Computed values

## Sr₃Cu₂Ga₄ (C2/m, No. 12)
DFT-r2SCAN results
bare intraband plasma frequency ħω_p: 3.21 eV
minimum unscreened plasma energy over polarizations: 2.16 eV
lowest volume plasmon energy Ep: 11.43 eV
LSPR quality factor −ε′/ε″ (λ = 633 nm): 0.32
solar-weighted absorptance of an optically thick sample: 41 %
daylight transmission at 10 nm thickness: 33 %

## Mg₂NbPd₃ (P4/mmm, No. 123)
DFT-r2SCAN results
bare intraband plasma frequency ħω_p: 5.26 eV
lowest volume plasmon energy Ep: 10.09 eV
LSPR quality factor −ε′/ε″ (λ = 633 nm): 0.65
solar-weighted absorptance of an optically thick sample: 34 %
daylight transmission at 10 nm thickness: 30 %
spectral width of the hyperbolic regime: 0.00 eV